DFT results

Ga2AlAs3 in P3m1, (11-20) surface, 6.0 Å film by DFT-PBEsol → nearest-neighbor distance averaged over all atoms 2.454 Å, slab thickness d between the centres of the outermost atoms 4.511 Å, minimum interatomic distance 2.438 Å
InBiSb2Se2Te4 in Pm by DFT-PBE → mean separation ⟨d⟩ between bismuth and its 6 closest neighbors 3.055 Å, mean separation ⟨d⟩ between indium and its 6 closest neighbors 3.012 Å